First-principles data

* In3Ag5O4 (Pm, monoclinic): PBEsol volume 17.3 Å³/atom
* GaAl4As4Sb (R3m, rhombohedral), -2.4% biaxial strain parallel to (0001): CHGNet 0.3.0 (machine-learned potential) volume 24.2 Å³/atom